ordered Mg₀.₂Zn₀.₈O (C2/m, #12) by rigid-ion Morse (force field) => incompressibility 186 GPa